Simulation summary

According to r²SCAN, HfZr2InN [P4/mmm] has an average volume of hafnium atoms by Bader partitioning of 17.4 Å³, an average volume of zirconium atoms by Bader partitioning of 16.5 Å³, an average volume of indium atoms by Bader partitioning of 28.3 Å³ and an average volume of nitrogen atoms by Bader partitioning of 12.2 Å³.
According to r²SCAN, Y5PdAu4 [P4/mmm] has an average volume of yttrium atoms by Bader partitioning of 15.6 Å³, an average volume of palladium atoms by Bader partitioning of 28.1 Å³ and an average volume of gold atoms by Bader partitioning of 30.3 Å³.
At the r²SCAN level, Hf6PdCu [I4/mmm] shows an average volume of hafnium atoms by Bader partitioning of 19.5 Å³, an average volume of palladium atoms by Bader partitioning of 22.7 Å³ and an average volume of copper atoms by Bader partitioning of 18.3 Å³.
At the r²SCAN level, Mg3Rh3Si8 [F-43m] shows an average volume of magnesium atoms by Bader partitioning of 7.2 Å³, an average volume of rhodium atoms by Bader partitioning of 21.9 Å³ and an average volume of silicon atoms by Bader partitioning of 16.8 Å³.
According to r2SCAN+rVV10, AgBrF5 [P-1] has an average volume of silver atoms by Bader partitioning of 15.6 Å³, an average volume of bromine atoms by Bader partitioning of 17.9 Å³ and an average volume of fluorine atoms by Bader partitioning of 14.6 Å³.
At the r2SCAN+rVV10 level, Tl4La3InS8 [R-3m] shows an average volume of thallium atoms by Bader partitioning of 30.8 Å³, an average volume of lanthanum atoms by Bader partitioning of 21.1 Å³, an average volume of indium atoms by Bader partitioning of 16.5 Å³ and an average volume of sulfur atoms by Bader partitioning of 30.0 Å³.
At the r2SCAN+rVV10 level, KAgPuS3 [Cmcm] shows an average volume of potassium atoms by Bader partitioning of 21.0 Å³, an average volume of silver atoms by Bader partitioning of 19.4 Å³, an average volume of plutonium atoms by Bader partitioning of 18.7 Å³ and an average volume of sulfur atoms by Bader partitioning of 29.0 Å³.
At the r²SCAN level, KYb2F7 [Cmmm] shows an average volume of potassium atoms by Bader partitioning of 21.7 Å³, an average volume of ytterbium atoms by Bader partitioning of 11.7 Å³ and an average volume of fluorine atoms by Bader partitioning of 16.1 Å³.
At the r2SCAN+rVV10 level, BS [P-3m1] shows an average volume of boron atoms by Bader partitioning of 5.1 Å³ and an average volume of sulfur atoms by Bader partitioning of 22.7 Å³.
According to r2SCAN+U, RaUO3 [Imma] has an average volume of radium atoms by Bader partitioning of 27.5 Å³, an average volume of uranium atoms by Bader partitioning of 16.7 Å³ and an average volume of oxygen atoms by Bader partitioning of 15.2 Å³.
According to r2SCAN+U, Bi2FeGaO6 [Cm] has an average volume of bismuth atoms by Bader partitioning of 18.9 Å³, an average volume of iron atoms by Bader partitioning of 8.5 Å³, an average volume of gallium atoms by Bader partitioning of 8.0 Å³ and an average volume of oxygen atoms by Bader partitioning of 13.2 Å³.
According to r²SCAN, La2Zn5In [Cmcm] has an average volume of lanthanum atoms by Bader partitioning of 23.8 Å³, an average volume of zinc atoms by Bader partitioning of 19.1 Å³ and an average volume of indium atoms by Bader partitioning of 30.4 Å³.
According to r²SCAN, Mg2RhSi [P63/mmc] has an average volume of magnesium atoms by Bader partitioning of 6.4 Å³, an average volume of rhodium atoms by Bader partitioning of 33.3 Å³ and an average volume of silicon atoms by Bader partitioning of 20.6 Å³.
According to r2SCAN+rVV10, Rb12O5F2 [C2/m] has an average volume of rubidium atoms by Bader partitioning of 27.5 Å³, an average volume of oxygen atoms by Bader partitioning of 23.0 Å³ and an average volume of fluorine atoms by Bader partitioning of 16.7 Å³.
According to r2SCAN+rVV10, AuAsSe [Cm] has an average volume of gold atoms by Bader partitioning of 22.6 Å³, an average volume of arsenic atoms by Bader partitioning of 20.9 Å³ and an average volume of selenium atoms by Bader partitioning of 23.8 Å³.
At the r2SCAN+U level, SrCa7Mn6Al2O20 [P1] shows an average volume of strontium atoms by Bader partitioning of 16.3 Å³, an average volume of calcium atoms by Bader partitioning of 11.8 Å³, an average volume of manganese atoms by Bader partitioning of 8.9 Å³, an average volume of aluminum atoms by Bader partitioning of 3.5 Å³ and an average volume of oxygen atoms by Bader partitioning of 13.9 Å³.
According to r2SCAN+U+rVV10, Co5(TeO3)4Br2 [C2/c] has an average volume of cobalt atoms by Bader partitioning of 9.7 Å³, an average volume of tellurium atoms by Bader partitioning of 20.3 Å³, an average volume of bromine atoms by Bader partitioning of 34.8 Å³ and an average volume of oxygen atoms by Bader partitioning of 13.1 Å³.
At the r²SCAN level, Nd5Mg41 [I4/m] shows an average volume of neodymium atoms by Bader partitioning of 28.6 Å³ and an average volume of magnesium atoms by Bader partitioning of 23.0 Å³.
At the r²SCAN level, La4In5 [P63/mcm] shows an average volume of lanthanum atoms by Bader partitioning of 26.3 Å³ and an average volume of indium atoms by Bader partitioning of 34.1 Å³.
According to r²SCAN, NiAu2Zn [Fm-3m] has an average volume of nickel atoms by Bader partitioning of 11.1 Å³, an average volume of gold atoms by Bader partitioning of 18.5 Å³ and an average volume of zinc atoms by Bader partitioning of 10.5 Å³.
According to r²SCAN, K3In3RuO8 [R-3m] has an average volume of potassium atoms by Bader partitioning of 18.2 Å³, an average volume of indium atoms by Bader partitioning of 12.4 Å³, an average volume of ruthenium atoms by Bader partitioning of 11.4 Å³ and an average volume of oxygen atoms by Bader partitioning of 14.5 Å³.
According to r2SCAN+rVV10, CsAtCl2 [R-3m] has an average volume of cesium atoms by Bader partitioning of 37.2 Å³, an average volume of astatine atoms by Bader partitioning of 41.8 Å³ and an average volume of chlorine atoms by Bader partitioning of 31.4 Å³.
At the r²SCAN level, ordered In0.5Ga0.5O [R-3m] shows an average volume of indium atoms by Bader partitioning of 19.3 Å³, an average volume of gallium atoms by Bader partitioning of 7.1 Å³ and an average volume of oxygen atoms by Bader partitioning of 12.1 Å³.
At the r²SCAN level, Mg14CoGa [Amm2] shows an average volume of magnesium atoms by Bader partitioning of 13.5 Å³, an average volume of cobalt atoms by Bader partitioning of 50.0 Å³ and an average volume of gallium atoms by Bader partitioning of 43.9 Å³.